Q: What does DFT-r2SCAN give for tellurium replacing oxygen (Te_O) in beta-Ga2O3 (on the O site with 3 Ga neighbours at a mean 1.91 Å, net spin 0 μB at charge +4 and 1 μB at charge +3) (remark: the same atoms are lower as another defect; a lower electronic state was found; one charge is never the lowest (negative U); one vibration describes it poorly; the host also self-traps holes; from an extrapolated curve; such barriers missed their lab check, and real ones can be far lower)?
A: The non-radiative hole-capture barrier by Marcus theory, starting from charge state +3 is 0.08 eV.